Calculated properties

crystal; case; functional; remark; base-10 logarithm of the per-site net rate in s⁻¹ at 150 °C, assuming no competing reactions; base-10 logarithm of the per-site net rate in s⁻¹ at 250 °C, assuming no competing reactions; base-10 logarithm of the per-site net rate in s⁻¹ at 350 °C, assuming no competing reactions
a-HfO₂ (6.7 OH/nm²); "reaction HfCl4 → HfCl3* + Cl* at a full inhibitor layer of dichlorodimethylsilane (bound by SiMe2Cl2 + H* → SiC2H6Cl* + HCl; 3.3 per nm²), less one molecule per cell,, 1.19 nm² periodic slab, gas held at 10 Pa"; transition-state theory on ωB97M-V//r2SCAN+rVV10; "not checked against measurements; an unconfirmed saddle; one patch of a glass that a learned potential made; the product can fall back, so it assumes a further step that takes 1 s; with estimated vibrations"; -1.8; -1.9; -3.7